| Crystal | Symmetry | System | Functional | Remark | Result |
|---|---|---|---|---|---|
| PtIn2 | I4/mcm | (101) surface, 10.6 Å film | r2SCAN+SOC | doubtful | electronic density of states near the Fermi level (within about 0.2 eV) 0.454 states/eV per atom |
| rhombohedral TiV2NiSi2 | R-3m | - | DFT (PBEsol) | - | electronic density of states near the Fermi level (within about 0.2 eV) 1.075 states/eV per atom; GH 30.95 GPa; E_Hill 86.63 GPa; C11 147.0 GPa; C12 136.8 GPa; C13 125.0 GPa |
| (11-20)-oriented hexagonal Sc2SbSe surface | P-6m2 | 7.9 Å film | DFT (PBEsol) | - | electronic density of states near the Fermi level (within about 0.2 eV) 0.685 states/eV per atom |
| (100)-oriented orthorhombic Mg2PtPd3 surface | Cmmm | 8.0 Å film | HSE06 hybrid DFT | - | electronic density of states near the Fermi level (within about 0.2 eV) 0.401 states/eV per atom |
| (11-20)-oriented hexagonal SrGa5 surface | P6/mmm | 4.6 Å film | HSE06 hybrid DFT | doubtful | electronic density of states near the Fermi level (within about 0.2 eV) 0.328 states/eV per atom |
| (010)-oriented orthorhombic Mo2C surface | Pnnm | 10.4 Å film | optB88-vdW | - | electronic density of states near the Fermi level (within about 0.2 eV) 0.650 states/eV per atom |
| rhombohedral Y5P4Sb | R-3m | - | HSE06 hybrid DFT | - | electronic density of states near the Fermi level (within about 0.2 eV) 0.107 states/eV per atom |
| TaAs | P63/mmc | (10-10) surface, 8.7 Å film | r2SCAN+SOC | - | electronic density of states near the Fermi level (within about 0.2 eV) 0.570 states/eV per atom |